Computed values

| formula | symmetry | system | method | remark | result |
|---|---|---|---|---|---|
| diamond cubic Si | #227 | germanium-vacancy complex, spin state with total moment 0 μB for defect charge +2 and 1 μB for defect charge +1 | DFT-HSE06 | such values missed their lab check | Franck–Condon energy EFC in final charge state +2, from the ground-state geometry of initial charge state +1 0.16 eV; Huang–Rhys factor in charge state +2, starting from the geometry of charge state +1 15; effective harmonic phonon energy of the q = +2 potential energy curve in the +2/+1 configuration coordinate diagram 11 meV; Franck–Condon energy EFC in final charge state +1, from the ground-state geometry of initial charge state +2 0.11 eV; Huang–Rhys factor in charge state +1, starting from the geometry of charge state +2 12; effective harmonic phonon energy of the q = +1 potential energy curve in the +2/+1 configuration coordinate diagram 9 meV |
| the reaction Ti(CH3CH(CH3)OH)(CH3CH(CH3)O)(NH)* → Ti(CH3CH(CH3)O)(NH)* + CH3CH(CH3)OH* on N/Ti-terminated TiN(100) | - | - | harmonic transition-state theory on r2SCAN+rVV10//rev-vdW-DF2 | the same calculation in rev-vdW-DF2 missed its lab check on barriers | log10 of the forward rate constant in s⁻¹ at 200 °C 9.6; log10 of the forward rate constant in s⁻¹ at 300 °C 10.1; log10 of the forward rate constant in s⁻¹ at 400 °C 10.4 |
| magnesium-doped wurtzite ZnO (41.7% of cation sites) | - | zero stress, one Zn₂₈Mg₂₀O₄₈ SQS supercell, coherent switching path through the planar layered-hexagonal structure | DFT-PBEsol | not checked against measurements | transition-state energy for polarization switching, relative to the initial polar state 46.2 meV per formula unit; energy of the switched state relative to the initial state, with the dopant sites unchanged 0.0 meV per formula unit |
| amorphous In-Ga-Zn oxide (In:Ga:Zn = 1:3:2) | - | O vacancy (charge +1; the missing O was bonded to 1 In, 1 Ga and 2 Zn; nearest metals Ga at 1.6 Å, Zn at 1.8 Å, In at 2.6 Å, Zn at 2.8 Å and Ga at 3.4 Å) | DFT-r2SCAN | not checked against measurements; a learned potential made the glass; this form is never the stable one in HSE06 | standard deviation σ of the entire In, Ga and H hyperfine pattern in ESR 83.4 mT; rms EPR linewidth ΔB_rms (whole pattern, In, Ga and H hyperfine structure, top-contributing nucleus left out) 4.9 mT; spin delocalization (participation ratio, fraction of the ~170-atom cell) 0.036 |